DFT results

Pb3SSe2 (010) surface in P2_1/m, film thickness 6.4 Å | TPSS (remark: doubtful: it includes the strain energy of another functional's geometry) | surface energy: 0.44 J/m²
Mn2Ga5 in P4/mbm, Ni substituting for Mn, 1 in 12 | PBEsol | density of states within about 0.4 eV of the Fermi level: 0.459 states/eV per atom | spin polarisation near the Fermi level: -19.90 % | net spin moment of the cell: 21.33 μB | largest spin moment on one atom: 2.185 μB